Simulation summary

Nb6 Ti2 Zr1 in Fmmm by DFT-PBEsol (remark: doubtful: it relaxed to a cell whose proportions differ from the given one's by over 8%) → theoretical E_g 0.00 eV
caesium hexachloroniobate(V) in R3̄ by DFT-HSE06 → theoretical E_g 3.47 eV